First-principles data

Calculations on the gas-phase dissociation GeMe(OMe)3⁺ → Ge(OMe)3 + CH3⁺ with ωB97M-V//ωB97X-D3(BJ) (remark: not checked against measurements) yield a D(0 K) of 3.96 eV.